1. SrMg2BiSb (strontium magnesium bismuth antimonide) (Cmcm, no. 63): PET-OMAD-S (machine-learned potential) (remark: doubtful: the cell and its end members may not have kept one structure) SrMg2Bi2–SrMg2Sb2 mixing energy (I4/mmm endmembers as reference) 2.343 meV/atom